First-principles data

HSE06-D3(BJ)//r2SCAN+rVV10 gives the reaction N-H* + SiMe4 → N-SiMe3* + CH4 (first ligand exchange) on β-Si3N4(0001) with 6.0 NH2 and 6.0 NH per nm² (1.50 nm² cell) a calculated energy gap of the unreacted thin slab including surface states of 4.14 eV, a slab HOMO energy vs. vacuum before reaction of -4.87 eV, a lowest unoccupied eigenvalue of the slab prior to the step (E$_{vac}$ = 0) of -0.73 eV, a calculated electronic gap of the thin slab model with its surface states in the TS structure of 4.03 eV, a calculated thin-slab band gap including surface states after the reaction and removal of any gaseous product of 4.24 eV and a top of the slab's occupied states referenced to vacuum after the step once any gaseous product has left of -5.05 eV. r2SCAN+rVV10 predicts that the etch step CH2F2(g) → CH2F (on 1 Ge) + F (on 1 Ge) (CH2F2 breaking its C-F bond) on bare Ge(111), with adatoms and rest atoms (2×2) (simulation box with 1.66 nm² in-plane area) (remark: its k-points omit Γ, so the gap may be too wide) has a calculated E$_{gap}$ (thin slab, incl. surface states, before reaction) of 0.59 eV, a calculated thin-slab bandgap (transition state, surface states included) of 0.56 eV and a calculated thin-slab band gap including surface states with the products adsorbed of 0.53 eV. HSE06-D3(BJ)//r2SCAN+rVV10 gives the reaction TaCl5 → TaCl4* + Cl* (dissociative adsorption) on bare monoclinic HfO2(-111) (1.31 nm² cell) a calculated energy gap of the unreacted thin slab including surface states of 5.62 eV, a slab HOMO energy vs. vacuum before reaction of -7.55 eV, a lowest unoccupied eigenvalue of the slab prior to the step (E$_{vac}$ = 0) of -1.94 eV, a calculated electronic gap of the thin slab model with its surface states in the TS structure of 3.43 eV and a calculated band gap of the thin slab with adsorbed products (surface states included) of 3.67 eV. HSE06-D3(BJ)//r2SCAN+rVV10 gives the etch step (*NH)2(*O)SiF + HF(g) + NH3(g) → (*NH)2SiF2 + *OH + NH3(g) (HF breaking the Si-O back bond, with NH3 as the proton's relay; NH in place of two of the site's O neighbours) on α-cristobalite SiO2(101) with 4.9 single silanols per nm² (1.63 nm² cell) a calculated E$_{gap}$ (thin slab, incl. surface states, before reaction) of 6.76 eV, a slab HOMO energy vs. vacuum before the reaction step of -8.11 eV, a vacuum-referenced lowest unoccupied eigenvalue of the slab prior to the step of -1.35 eV, a calculated thin-slab band gap including surface states after the reaction step and removal of any gaseous product of 6.66 eV, a position of the slab's highest occupied electronic level after the step and loss of any gaseous product (vacuum level set to zero) of -7.94 eV and a position of the slab's lowest empty electronic level after the step and loss of any gaseous product (vacuum level set to zero) of -1.27 eV. r2SCAN+rVV10 gives the etch step CH2F2(g) → CH2F (on 1 O) + F (on 2 Ga), with the surface's O-Ga formed (CH2F2 breaking its C-F bond) on clean β-Ga$_2$O$_3$(010) surface (simulation box with 1.37 nm² in-plane area) (remark: the surface is metastable, as it has a lower form) a calculated E$_{gap}$ (thin slab, incl. surface states, before reaction) of 1.87 eV, a calculated thin-slab bandgap (transition state, surface states included) of 1.91 eV and a calculated thin-slab band gap including surface states with the products adsorbed of 1.88 eV. HSE06-D3(BJ)//r2SCAN+rVV10 gives a neutral As atom on N's site in AlN(0001) under H coverage (3/4 of top-layer atoms capped by H, 1.00 nm² supercell) (remark: includes a rearrangement of the surface; its k-points omit Γ, so the gap may be too wide) a calculated electronic gap of the thin slab, surface states included, with As in the second layer of 3.60 eV, a HOMO energy of the slab with As in the second atomic layer vs. vacuum of -7.91 eV, a slab LUMO energy with As in the second atomic layer, vacuum-referenced of -4.31 eV, a calculated gap of the thin slab with its surface states (with As in the fourth atomic layer) of 4.39 eV, a highest occupied level of the slab (with As in the fourth atomic layer, relative to vacuum) of -8.48 eV and a lowest unoccupied level of the slab (with As in the fourth atomic layer, relative to vacuum) of -4.09 eV. HSE06-D3(BJ)//r2SCAN+rVV10 predicts that the reaction NH2* → NH* + H* (decomposition of an adsorbed fragment; the group's H moves to a surface C atom that is two bonds from its site) at two neighbouring top atoms (C-NH2 and bare C) on otherwise H-terminated (111) face of diamond (simulation box cross-sectional area: 0.88 nm2) (remark: its k-points omit Γ, so the gap may be too wide) has a calculated energy gap of the unreacted thin slab including surface states of 2.93 eV, a slab HOMO energy vs. vacuum before reaction of -4.61 eV, a lowest unoccupied eigenvalue of the slab prior to the step (E$_{vac}$ = 0) of -1.69 eV, a calculated electronic gap of the thin slab model with its surface states in the TS structure of 1.75 eV and a calculated band gap of the thin slab with adsorbed products (surface states included) of 1.92 eV. HSE06-D3(BJ)//r2SCAN+rVV10 predicts that the etch step *AlF + *O + HF(g) + HF(g) → *AlF-F + *O-H + HF(g), where F is shared with Al (HF splitting its H-F bond over AlF and O, with a second HF as the proton's relay) on fluorinated α-Al2O3(1-102), with 8.2 terminal F and 8.2 bridging F per nm² (at a site with one Al that starts bonded to O at 1.83, O at 1.85, O at 1.88, O at 1.94, O at 2.00 and F at 1.93 Å, 1.22 nm² cell) (remark: the surface is metastable, as it has a lower form) has a calculated E$_{gap}$ (thin slab, incl. surface states, before reaction) of 7.52 eV, a slab HOMO energy vs. vacuum before the reaction step of -12.47 eV and a vacuum-referenced lowest unoccupied eigenvalue of the slab prior to the step of -4.95 eV.